Calculated properties

Crystal  Space group  Theory  Result
SbSiTe3  R-3  the study of doping limits (r2SCAN+rVV10, against HSE06's band edges)  Fermi-level limit for hole doping, measured upward from the top of the valence band -0.54 eV
Hg₂GeTe₂Se₂  C2  the study of doping limits (r2SCAN+rVV10, against HSE06's band edges)  Fermi-level limit for hole doping, measured upward from the top of the valence band 0.00 eV; EC − EF at the n-type doping limit -0.25 eV
HfSn₂O₆  P4₂/mnm  the study of doping limits (r2SCAN, against HSE06's band edges)  Fermi-level limit for hole doping, measured upward from the top of the valence band 0.59 eV; EC − EF at the n-type doping limit -0.56 eV
needle-like strontium hafnium selenide  Pnma  the study of doping limits (r2SCAN+rVV10, against HSE06's band edges)  Fermi-level limit for hole doping, measured upward from the top of the valence band 0.02 eV; EC − EF at the n-type doping limit -0.32 eV
Zn₂SiSe₄  I4̄  the study of doping limits (r2SCAN+rVV10, against HSE06's band edges)  Fermi-level limit for hole doping, measured upward from the top of the valence band 0.33 eV; EC − EF at the n-type doping limit 0.77 eV; doping limit (lesser of n-type and p-type) 0.33 eV
ordered RuTe₀.₂₅Se₁.₇₅  R3  the study of doping limits (r2SCAN+rVV10, against HSE06's band edges)  Fermi-level limit for hole doping, measured upward from the top of the valence band -0.25 eV; EC − EF at the n-type doping limit -1.26 eV
LiLa2CuO2Se2  P4/nmm  the study of doping limits (r2SCAN, against HSE06's band edges)  Fermi-level limit for hole doping, measured upward from the top of the valence band -0.85 eV; EC − EF at the n-type doping limit 1.98 eV
Cu2GaAlTe4  I-4  the study of doping limits (r2SCAN, against HSE06's band edges)  Fermi-level limit for hole doping, measured upward from the top of the valence band -0.32 eV; EC − EF at the n-type doping limit 0.76 eV
Sr₄Sc₂O₆Te  I4/mmm  the study of doping limits (r2SCAN+rVV10, against HSE06's band edges)  Fermi-level limit for hole doping, measured upward from the top of the valence band -0.39 eV; EC − EF at the n-type doping limit 0.05 eV